Simulation summary

When ClHLu (space group P4/nmm) is calculated with r2SCAN+rVV10, the net magnetic moment is 0.00 μB per atom.